First-principles data

| formula | space group | case | method | remark | result |
|---|---|---|---|---|---|
| HfZrO4 | Pc | La on Hf's site, polar orthorhombic phase, Hf and Zr in alternate (001) planes, charge 0, spin 1/2, about C1 symmetry, nucleus: Zr with 7 O at 2.05 to 2.23 Å, 3.18 Å from the atom with the most spin | r2SCAN on HSE06 geometries | a lower, rearranged state exists; the defect's images may have set the spin's place | quadrupolar coupling constant of ⁹¹Zr 18.0 MHz; site spin magnetisation (Voronoi-cell integration) -0.006 electrons |
| gaseous ZrCl3(NEtMe) | - | name: trichloro(ethylmethylamido)zirconium | B2GP-PLYP-D3(BJ)//ωB97X-D3(BJ) | not checked against measurements | vertical IP 9.17 eV; IP_ad 8.50 eV; EA_vert 0.27 eV; adiabatic electron affinity (AEA) 0.92 eV; anion vertical detachment energy 1.46 eV |
| H-terminated Si₀.₅Ge₀.₅(001)-(2×1) apart from the reaction site, pseudomorphically strained to Si (−2.0%) | - | reaction Cl* + H* → HCl(g) (recombinative desorption) at the two atoms of one dimer (Si-Cl and Ge-H), 2.36 nm² cell | RPBE//r2SCAN+rVV10 | not checked against measurements; one random arrangement of the alloy | reaction energy with products at infinite separation 1.92 eV |
| gaseous GeH3(OiPr)⁺ | - | doublet, cation of: isopropoxygermane | ωB97X-D3(BJ) | - | energy of zero-point vibrations 3.275 eV |
| CuAu-I ordered InGaAs2 | P-4m2 | S on As's site, In and Ga in alternate (001) planes (the real alloy is mostly random), charge +1, atom: In with 3 As at 2.61 to 2.62 Å and 1 S at 2.66 Å, 2.7 Å from the defect | r²SCAN | - | QTAIM atomic charge of In in the ground state 0.79 e; change in In Bader charge relative to the perfect crystal 0.08 e |
| Mo((CH3)3CN)2(HN(CH3)2)(NH2) adsorbed on Mo/N-terminated β-Mo2N(001) | - | - | RPBE//rev-vdW-DF2 | the same calculation in rev-vdW-DF2 missed its lab check; the program warned about an electronic state | energy of formation from Mo(s), CH₄(g), NH₃(g) and H₂(g) 9.10 eV |
| a-SiO₂ with an OH site density of 4.1 sites/nm² | - | reaction O-H* + HfCp(OMe)3 → O-Hf(C5H5)(OMe)2* + MeOH (HfCp(OMe)3 = (cyclopentadienyl)trimethoxohafnium) at a full inhibitor layer of (dimethylamino)trimethylsilane (bound by SiMe3(NMe2) + H* → SiC3H9* + C2H7N; 2.8 per nm²), 1.45 nm² cell, gas at 10 Pa | transition-state theory on ωB97M-V//r2SCAN+rVV10 | not checked against measurements; one patch of a glass that a learned potential made; the slab has a lower form; with estimated vibrations | Arrhenius Ea of the reaction from the adsorbed state at 250 °C 1.21 eV; common logarithm of the forward reaction rate coefficient (per second, from the adsorbed state) at 250 °C -4.4; log10 of the backward rate constant (s⁻¹) at 250 °C 9.1; log10 of the reaction probability per surface collision at 250 °C -15.7 |
| the gas-phase reaction SeMe(NEt2) → SeMe + NEt2 | - | - | a collision-limit estimate on CCSD(T)//PBE0-D3(BJ) | not checked against measurements | log10 of the upper-bound first-order rate constant (s⁻¹) in the high-pressure limit at 200 °C -3.3; log10 of the upper-bound first-order rate constant (s⁻¹) in the high-pressure limit at 300 °C 0.6; log10 of the upper-bound first-order rate constant (s⁻¹) in the high-pressure limit at 400 °C 3.3 |
| NO adlayer on the Hf/N-terminated HfN(100) surface | - | 1.03 nm² cell | rev-vdW-DF2 | - | work function at a coverage of 1.0 per nm² 3.55 eV; Δq_Bader per adsorbate (mean, negative for electron gain) at 1.0 nm⁻² -1.34 e; work function at a coverage of 1.9 per nm² 4.30 eV; Δq_Bader per adsorbate (mean, negative for electron gain) at 1.9 nm⁻² -1.30 e; work function at a coverage of 2.9 per nm² 5.08 eV; Δq_Bader per adsorbate (mean, negative for electron gain) at 2.9 nm⁻² -1.26 e |
| isolated neutral Ag–Hg atom pair | - | lowest electronic state found | scalar-relativistic r2SCAN | - | energy gap between the two lowest electronic configurations found at 0.4 Å 0.55 eV; energy gap between the two lowest electronic configurations found at 0.45 Å 0.02 eV; energy gap between the two lowest electronic configurations found at 0.5 Å 0.81 eV; energy gap between the two lowest electronic configurations found at 0.9 Å 0.70 eV; energy gap between the two lowest electronic configurations found at 1 Å 0.49 eV; energy gap between the two lowest electronic configurations found at 1.1 Å 0.81 eV |
| uncovered (111) face of iridium | - | O atom (in MoO2; bonded to Mo, and to Ir of the surface) of the adsorbed product of the step MoO2Cl* → MoO2* + Cl* (earlier: MoO2Cl2 dissociates at its bond to Cl), coverage 0.98 per nm² | r2SCAN ΔSCF on r2SCAN+rVV10 geometries | not checked against measurements; the product may have lower forms | chemical shift of the oxygen 1s binding energy relative to oxygen bonded to molybdenum in MoO₂Cl₂ vapour, corrected by adding the work function of the adsorbate-free surface -3.35 eV; O 1s BE shift, initial-state part (adsorbate-free surface WF added, reference: O bonded to Mo in gas-phase MoO₂Cl₂) -0.31 eV; screening term in ΔEB(O 1s) relative to Mo-bound O in MoO₂Cl₂(g), with the adsorbate-free work function φ added to the Fermi-referenced EB -3.04 eV |
| 4H-SiC | P63mc | As on Si's site next to a vacancy of C, 4H polytype, charge 0, spin 1/2, on the hexagonal site of Si and the quasi-cubic site of C, about Cs symmetry, nucleus: Si with 3 C at 1.88 Å, with the most spin | DD-PBE0 on HSE06 geometries | the isotropic part lacks core polarization | isotropic HFCC of ²⁹Si -400 MHz; ²⁹Si anisotropic hyperfine parameter b (with A∥ = a + 2b) -48.8 MHz |